DFT results

r²SCAN with HSE06 band edges gives a S-for-O substitution in orthorhombic C2CaO4 (space group Pmna) (site 4h at 0 0.47 0.18, in the growth that favours it most) a formation energy with the Fermi level at midgap of 0.82 eV.
r²SCAN with HSE06 band edges predicts that N on O's site in NaBa3TaO6 (space group R-3c) (in the growth that favours it most) has a formation energy with the Fermi level at midgap of 1.57 eV.
r²SCAN with HSE06 band edges predicts that a Ta-for-Li substitution in ferroelectric LiNbO3 (in the growth that favours it most) (remark: further charges may be stable) has a formation energy with the Fermi level at midgap of -4.36 eV.
r²SCAN+rVV10 with HSE06 band edges predicts that N on S's site in Ge2SiS4 (space group P21/c) (site 4e at 0.19 0.62 0.71, in the growth that favours it most) has a formation energy with the Fermi level at midgap of 1.56 eV.
r²SCAN+rVV10 with HSE06 band edges predicts that the Hg vacancy in rhombohedral As4Ga4HgSe (space group R3m) (in the growth that favours it most) has a formation energy with the Fermi level at midgap of 0.87 eV.
r²SCAN with HSE06 band edges predicts that a C-for-N substitution in monoclinic AlCa3N3 (space group P2_1/c) (site 4e at 0.26 0.62 0.53, in the growth that favours it most) has a formation energy with the Fermi level at midgap of 2.47 eV.
r²SCAN+rVV10 with HSE06 band edges predicts that Si on P's site in BaP3 (space group C2/m) (site 4i at 0.41 0 0.02, in the growth that favours it most) has a formation energy with the Fermi level at midgap of 1.22 eV.
r²SCAN+rVV10 with HSE06 band edges predicts that a Eu-for-Cd substitution in tetragonal Cd5S4Te (space group I-4m2) (site 2a at 0 0 0, in the growth that favours it most) has a formation energy with the Fermi level at midgap of 0.99 eV.
r²SCAN with HSE06 band edges predicts that Tb on In's site in In6MoO12 (space group R-3) (in the growth that favours it most) (remark: further charges may be stable) has a formation energy with the Fermi level at midgap of 0.65 eV.
r²SCAN with HSE06 band edges predicts that a Mg-for-In substitution in rhombohedral AgInS2 (space group R-3m) (in the growth that favours it most) (remark: further charges may be stable) has a formation energy with the Fermi level at midgap of 0.47 eV.
r²SCAN+rVV10 with HSE06 band edges predicts that O on Sb's site in GaAl2Sb3 (space group Cc) (site 4a at 0.12 0.25 0.88, in the growth that favours it most) (remark: further charges may be stable) has a formation energy with the Fermi level at midgap of 2.95 eV.
r²SCAN+rVV10 with HSE06 band edges predicts that the Mg vacancy in tetragonal Cd4MgSe5 (space group I-4) (in the growth that favours it most) (remark: further charges may be stable) has a formation energy with the Fermi level at midgap of 1.82 eV.
r²SCAN+rVV10 with HSE06 band edges gives a Sb-for-Se substitution in rhombohedral ScSe3Si (space group R-3) (in the growth that favours it most) (remark: further charges may be stable) a formation energy with the Fermi level at midgap of 1.91 eV.
r²SCAN with HSE06 band edges gives the H interstitial in titanite-type AlCaFO4Si (in the growth that favours it most) a formation energy with the Fermi level at midgap of 1.76 eV.
r²SCAN with HSE06 band edges gives a Sr-for-Ag substitution in tetragonal AgAsCu2S4 (space group I-42m) (in the growth that favours it most) a formation energy with the Fermi level at midgap of 1.44 eV.
r²SCAN+rVV10 with HSE06 band edges predicts that Te vacancy in AgZn2AlTe4 (space group I-42m) (in the growth that favours it most) has a formation energy with the Fermi level at midgap of 2.42 eV.
r²SCAN with HSE06 band edges gives an In-for-Ga substitution in zinc blende AsGa (in the growth that favours it most) a formation energy with the Fermi level at midgap of 0.19 eV.
r²SCAN+rVV10 with HSE06 band edges predicts that Sr on the Y site in orthorhombic AlSr2Te5Y (space group Cmc2_1) (in the growth that favours it most) (remark: further charges may be stable) has a formation energy with the Fermi level at midgap of 0.51 eV.
r²SCAN with HSE06 band edges gives Sb vacancy in SrCuSbOSe2 (space group P21/m) (in the growth that favours it most) (remark: further charges may be stable) a formation energy with the Fermi level at midgap of 1.54 eV.
r²SCAN with HSE06 band edges gives Si on the Sn site in tetragonal As4Be2SiSn (space group I-4) (in the growth that favours it most) a formation energy with the Fermi level at midgap of 0.03 eV.
r²SCAN+rVV10 with HSE06 band edges predicts that Sb on Sn's site in chalcopyrite CdSnAs2 (space group I-42d) (in the growth that favours it most) has a formation energy with the Fermi level at midgap of 0.33 eV.
r²SCAN+rVV10 with HSE06 band edges gives Zn on Se's site in MgZnSe2 (space group I-42d) (in the growth that favours it most) (remark: further charges may be stable) a formation energy with the Fermi level at midgap of 2.97 eV.
r²SCAN with HSE06 band edges gives interstitial H in GaAl4P5 (space group Imm2) (in the growth that favours it most) a formation energy with the Fermi level at midgap of 2.02 eV.
r²SCAN with HSE06 band edges gives Pm on Sr's site in Sr2(NO3)(OH)3 (space group P-62m) (in equilibrium with the phases into which the crystal would decompose) (remark: further charges may be stable) a formation energy with the Fermi level at midgap of 0.41 eV.